{"formula": "the reaction Cu(hfac)(cod)* + O* → Cu(cod)* + CF3C(O)2CHC(CF3)O* on Cu(111)", "case": "cod: 1,5-cyclooctadiene, hfac: hexafluoroacetylacetonate", "xc": "RPBE//rev-vdW-DF2", "remark": "the saddle is only one stage's, and another may be higher; a lower minimum lies just before the saddle; DFT didn't follow the whole path", "activation barrier from the separately adsorbed reactants [eV]": 0.67}
{"formula": "HI adsorbed on Mo(110) precovered with 12.5 CO per nm²", "case": "1.12 nm² cell", "xc": "rev-vdW-DF2", "remark": "this method missed its lab check on clean surfaces", "adsorption energy (negative if bound) [eV]": -0.15}
{"formula": "an O vacancy with added NH near the interface of amorphous HfO2 on amorphous SiO2", "case": "1.2 Å into the amorphous HfO2 from interface 1", "xc": "HISS", "remark": "one site in one model; its depth differs with its charge; not checked against measurements", "binding energy (positive if bound) relative to a free NH radical (charge +1 before and after) [eV]": 4.22}
{"formula": "second transition state in the aqueous cleavage of the Si-C bond of Si(OH)3-CF3 (a cluster model of a low-k film, as made or after a plasma) by acid hydrolysis with H3O⁺", "case": "3 further explicit waters, etchant at 1 mol/L, associative path; at this point: Si-C breaks and 2 H transfers", "xc": "ωB97M-V/SMD//B3LYP-D4", "Si-C Wiberg bond order (bond to the leaving group)": 0.15, "intrinsic atomic orbital charge on the central Si [e]": 1.92, "intrinsic atomic orbital charge on the leaving C [e]": 0.36}
{"formula": "interstitial H at the interface between SiO2 and Si0.75Ge0.25(001) strained to the Si lattice", "case": "d = 1.0 Å from interface 2 into a-SiO2, bonding: 1 O (q = +1), 1 Si (q = -1)", "xc": "HSE", "remark": "one site in one model; a metastable level; its rebonding leaves an atom further out short of a bond; this method missed its lab check; includes rebonding", "vertical level above valence band of Si0.75Ge0.25 (charge 0 to +1) [eV]": -0.07, "relaxation energy after the vertical transition (charge 0 to +1) [eV]": 0.75, "mass-weighted displacement ΔQ between the charge states (+1/0) [amu^½ Å]": 6.6}
{"formula": "wurtzite BeO", "case": "carbon substitutional on beryllium (C_Be), 1E20 defects/cm3 of charge -2, C shifted off its lattice site (interstitial-like, adjacent vacancy), phonon scattering by carriers not included", "xc": "HSE06 (partly with r²SCAN force constants) + T-matrix and Boltzmann transport", "remark": "the same calculation in r2SCAN missed its lab check on dopants that give free carriers; the defect's scattering is probably a little low", "lattice thermal conductivity at 300 K (perpendicular to c) [W/(m K)]": 128, "lattice thermal conductivity at 300 K (along c) [W/(m K)]": 128}
{"formula": "reactant complex of the gas-phase protolysis Cu(hfac)(vtms) + N2H4 → Cu(NH2NH)(vtms) + Hhfac", "case": "singlet; Hhfac: hexafluoroacetylacetone (enol), hfac: hexafluoroacetylacetonate, vtms: vinyltrimethylsilane, SiC5H12", "xc": "ωB97X-D3(BJ)", "H-O distance (bond that the reaction forms) [Å]": 2.15, "H-O Mayer bond order (bond that the reaction forms)": 0.03}
{"formula": "inward diffusion of H at the Si-terminated TaSi2(10-12) surface", "case": "the most weakly bound atom of an adsorbed layer of 9.8 H atoms/nm² (10 per cell), with the others left on the surface, from its most stable site on the surface to that up to 2.15 Å deep, no tunneling", "xc": "RPBE + harmonic transition-state theory on rescaled rev-vdW-DF2 geometries and vibrations", "remark": "not checked against measurements; metastable, as a structure with another adatom moved lies lower", "log10 of the rate constant in s⁻¹ (200 °C)": 0.7, "log10 of the rate constant in s⁻¹ (300 °C)": 2.9, "log10 of the rate constant in s⁻¹ (400 °C)": 4.4}
{"formula": "a single Ta adatom at a B step (with a triangular microfacet) of Al(111)", "xc": "GGA-PBEsol", "remark": "the same calculation in r2SCAN+rVV10 missed its lab check on metal adatoms; the adatom is metastable, as it's lower once it enters or rearranges the surface; the adatom is partly embedded, or the surface buckles under it", "adsorption energy at the step's foot, from the free atom (negative if bound) [eV]": -6.811}
{"formula": "transition state of the gas-phase ligand exchange Pt(CH3)3Cp + AlCl3 → Pt(CH3)3Cl + AlCpCl2", "case": "step 1 of the 2-step path with 2S+1 = 1", "xc": "ωB97X-D3(BJ)", "Al-C distance (bond that the reaction forms) [Å]": 2.11, "Al-C Mayer bond order (bond that the reaction forms)": 0.55}
{"formula": "W(CH3)6* dissociation to W(CH2)(CH3)5* + H* over Si-precovered, Si-terminated tetragonal WSi2(112) (14.5 adatoms/nm²)", "case": "1.24 nm² surface supercell", "xc": "optB88-vdW//rev-vdW-DF2", "remark": "the same calculation in rev-vdW-DF2 missed its lab check on clean surfaces' barriers; an adsorbed state may be short-lived; the search may have missed a lower arrangement of the layer; a lower path, on which other bonds change too, may exist; the barrier may be too low, as DFT didn't follow the whole path", "activation barrier from the adsorbed reactant [eV]": 1.97}
{"formula": "clean m-HfO2(001)", "case": "surface Hf atom (bonded to 6 O, and to O of the adsorbate; 1.2 Å below the adsorbate-free surface's top heavy atom) beside adsorbed atomic O, adsorption density 0.95 nm⁻²", "xc": "PBEsol ΔSCF on r²SCAN+rVV10 geometries", "remark": "its lab check passed, but had no case like this; the surface is metastable, as it has a lower form; less sure for a transition metal in a compound", "core-level Hf 4f7/2 binding-energy shift (relative to the substrate's own line) [eV]": -0.02}
{"formula": "RuTi", "sg": "Pm-3m", "case": "Fe migration by the vacancy mechanism, on Ti's site, paired with a vacancy of Ti", "xc": "r²SCAN", "remark": "this method missed its lab check; an upper bound", "activation energy of diffusion at a fixed vacancy concentration [eV]": 2.79}
{"formula": "GaSb (F-43m) with Se replacing 3.12% of the Sb atoms (5.5×10²⁰ cm⁻³)", "case": "periodically repeated neutral impurity, at the pure host's r2SCAN+rVV10 lattice constants, SOC not included", "xc": "LAK on r²SCAN geometries", "remark": "not checked against measurements; the sampled k-points may miss some valleys", "Fermi level above the conduction band edge (undoped host with as many electrons in jellium) [eV]": 0.462}
{"formula": "pristine (0001) facet of hexagonal-phase La2O3", "case": "O atom (bonded to C, and to La of the surface; one of 3 alike) of intact adsorbed Mo(CO)6, adsorption density 0.83 nm⁻²", "xc": "r²SCAN on r²SCAN+rVV10 geometries", "remark": "a bond of the surface opens", "Bader charge of O (ground state) [e]": -1.19, "range of the initial-state O 1s shifts over the like atoms (highest less lowest) [eV]": 0.29}
{"formula": "amorphous Ga-Zn-O with Ga:Zn = 1:2", "case": "O atom (bonded to 1 Ga and 2 Zn; 2.73 Å from the defect) at an O vacancy holding one H (charge -1; as H on metal; the missing O was bonded to 1 Ga and 3 Zn; nearest metals Zn at 1.8 Å, Zn at 1.9 Å, Ga at 2.3 Å, Zn at 2.4 Å and Zn at 3.3 Å)", "xc": "LAK on r²SCAN geometries", "remark": "such values missed their lab check; a learned potential made the glass; metals trap two of the electrons, and in HSE06 such forms are almost never as stable as charge +1; includes a lasting rearrangement of the glass", "quadrupole coupling C_Q of ¹⁷O [MHz]": 4.60}
{"formula": "NiSi2", "sg": "Fm-3m", "case": "randomly distributed substitutional Cu on Si sites, Si-site fraction 18%, overall site fraction 12.1/100", "xc": "LDA on PBEsol geometries", "density of states at the Fermi level [states/(eV atom)]": 0.31}
{"formula": "amorphous indium gallium zinc oxide with an atomic ratio of In:Ga:Zn = 2:1:2", "case": "In atom (bonded to 5 O; 3.23 Å from the defect) at interstitial H (charge -1; as a hydroxyl; nearest metals In at 2.6 Å, In at 2.7 Å, Ga at 2.7 Å, In at 2.8 Å and In at 3.0 Å)", "xc": "HSE06 on r²SCAN geometries", "remark": "such values missed their lab check, which had only other elements; a learned potential made the glass; it may ionize in a larger cell; metals trap two of the electrons, and in HSE06 such forms are almost never as stable as charge +1; includes a lasting rearrangement of the glass", "quadrupole coupling C_Q of ¹¹⁵In [MHz]": -218}
{"formula": "w-AlN", "case": "hafnium–germanium defect pair (Hf_Al–Ge_Al), charge -1, spin 1/2, about Cs symmetry, nucleus: Al with 4 N at 1.88 to 1.90 Å, 5.3 Å from the atom with the most spin, mean of 2 alike", "xc": "PBEsol on HSE06 geometries", "quadrupole coupling eQVzz/h of ²⁷Al [MHz]": 1.50, "net spin on the atom (in its Voronoi cell) [electrons]": 0.004}
{"formula": "W2N", "sg": "I41/amd", "case": "freestanding NW (wire axis ∥ [001], D = 0.59 nm), 18 atoms/cell, cell formula W12N6", "xc": "PBEsol on rescaled r²SCAN geometries", "remark": "functionals differ widely on its moments", "density of states at the Fermi level [states/(eV atom)]": 0.299}
{"formula": "Ru2Al3", "sg": "I4/mmm", "case": "V migration by the vacancy mechanism, on Al's site, paired with a vacancy of Al", "xc": "r²SCAN", "remark": "this method missed its lab check", "activation energy of diffusion at a fixed vacancy concentration [eV]": 1.04}
{"formula": "a-InGaZnO4 (6.9 OH/nm²)", "case": "band of the twist of SiH2 bonded to two O (mixed with the bend of OH bonded to two Zn; one mode per cell) at the reacting site after the step O-H* + O-SiH2(NHtBu)* → (O)2SiH2* + tBuNH2 (earlier: SiH2(NHtBu)2 binds at O-H and loses NHtBu as tBuNH2), 1.2 nm² supercell", "xc": "r²SCAN+rVV10", "remark": "such values missed their lab check in r2SCAN+rVV10; one small patch, and a learned potential made the glass; the product may have lower forms", "harmonic wavenumber [cm-1]": 743, "harmonic wavenumber with D in place of H [cm-1]": 547}
{"formula": "bare (0001) surface of α-Al2O3", "case": "O atom (bonded to W, and to Al of the surface) of intact adsorbed WOCl4, adsorption density 0.73 nm⁻²", "xc": "r²SCAN on r²SCAN+rVV10 geometries", "remark": "partly dissociated, with a bond stretched by over 18%; at best metastable, as a reacted form is lower; a bond of the surface opens; less sure, as electrons probably drifted into a level that the hole pulls down", "Bader charge of O (with the core hole, counting its charge) [e]": -0.67, "adsorbate's gain of Bader electrons with the core hole (which overstates the charge transfer)": 0.26}
{"formula": "amorphous In-Zn-O with In:Zn = 5:1", "case": "In atom (bonded to 5 O at 2.07 to 2.29 Å), defect-free quenched configuration #4", "xc": "r²SCAN", "remark": "such values missed their lab check, which had only other elements; a learned potential made the glass; the sign means little, as η is near 1", "quadrupole coupling C_Q of ¹¹⁵In [MHz]": -136, "field-gradient asymmetry η": 0.93}
{"formula": "clean gold (111) surface", "case": "ordered monolayer of C6H6O (R-OH → RO* + ½ H2, R = phenyl)", "xc": "rev-vdW-DF2", "remark": "this kind of calculation missed its lab check; without the herringbone reconstruction", "packing density with the lowest energy per molecule (out of 3.43, 3.92 and 4.58) [molecules/nm²]": 3.43}
{"formula": "amorphous In-Zn-O with In:Zn = 1:1", "case": "O atom (bonded to 4 Zn at 1.96 to 2.04 Å), defect-free quenched configuration #7", "xc": "HSE06 on r²SCAN geometries", "remark": "such values missed their lab check; a learned potential made the glass", "quadrupole coupling C_Q of ¹⁷O [MHz]": -2.08}
{"formula": "beta-Si3N4", "sg": "P63/m", "case": "Ge on Si's site next to P on Si's site, in its lowest form at each charge", "xc": "HSE", "remark": "not checked against measurements", "relaxation volume (charge +1, Fermi level at the valence band top) [Å³]": 0.9, "relaxation volume (charge +1, Fermi level at the conduction band bottom) [Å³]": 3.2, "slope of the formation energy with tensile biaxial strain in the (001) plane (charge +1, Fermi level at the valence band top) [meV/%]": -42, "slope of the formation energy with tensile strain under uniaxial stress along [100] (charge +1, Fermi level at the valence band top, minimum over orientations) [meV/%]": -23, "slope of the formation energy with tensile strain under uniaxial stress along [100] (charge +1, Fermi level at the valence band top, maximum over orientations) [meV/%]": -3}
{"formula": "bare Ir(111)", "case": "band of the rock of CH3 bonded to Si (the 3rd highest in wavenumber of 3 such; one mode per cell) at the reacting site after the step SiHMe3 → SiMe3* + H*, 1.0 nm² cell", "xc": "r²SCAN+rVV10", "remark": "such values missed their lab check in r2SCAN+rVV10; the product may have lower forms", "harmonic wavenumber [cm-1]": 661, "harmonic wavenumber with D in place of H [cm-1]": 497}
{"formula": "amorphous indium gallium zinc oxide with an atomic ratio of In:Ga:Zn = 1:1:2", "case": "In atom (bonded to 6 O; 2.94 Å from the defect) at interstitial H (charge -1; as a hydroxyl; nearest metals Zn at 2.4 Å, Zn at 2.4 Å, Zn at 2.5 Å, Zn at 2.8 Å and In at 2.9 Å)", "xc": "r²SCAN", "remark": "not checked against measurements; a learned potential made the glass; it may ionize in a larger cell; metals trap two of the electrons, and in HSE06 such forms are almost never as stable as charge +1; includes a lasting rearrangement of the glass; without the cell's charged background, about 0.2 eV higher per unit of positive charge; with the core hole its sign may differ", "initial-state In 1s binding-energy shift (relative to its element's mean in the defect-free film) [eV]": -0.10, "initial-state In 1s binding-energy shift (relative to the same atom without the defect) [eV]": -0.12}
{"formula": "TiSi", "sg": "Pnma", "case": "Be migration by the vacancy mechanism, on Si's site, paired with a vacancy of Si, axes b < c < a", "xc": "RPBE on r²SCAN geometries", "remark": "not checked against measurements; activation energies built on it missed their lab check", "migration barrier (along [010]) [eV]": 2.56, "upper bound on the migration barrier (in all three dimensions) [eV]": 3.13, "top of the highest hop in which the guest moves (above the lowest guest-vacancy pair) [eV]": 1.39}
{"formula": "shorted metal-insulator-metal capacitor with CoAl(110) electrodes and a wurtzite Ga0.67Sc0.33N(0001) dielectric", "case": "monodomain layer 8 cation planes thick, lower-fraction cation ordered into zigzag chains, abrupt junctions, CoAl (CsCl prototype) strained to be commensurate with the layer", "xc": "LDA on r²SCAN+rVV10 geometries", "remark": "the same calculation in r2SCAN+rVV10 missed its lab check; the electrode is strained by up to 6.6%; includes any change in the interface's bonding", "change in the electron barrier on polarization switching (pointing away from the electrode minus toward it) [eV]": -0.67}
{"formula": "Si0.5Ge0.5(100) p(2×2) buckled-dimer surface with 9.8 Cl atoms nm⁻² adsorbed on the initially clean surface", "case": "surface unit cell of 1.23 nm²", "xc": "r²SCAN+rVV10", "remark": "a rebuilt layer, which a real surface needn't reach; one random arrangement of the alloy; this method missed its lab check on level shifts", "shift of the vacuum level from the unmodified surface (against the potential deep in the slab) [eV]": 0.32}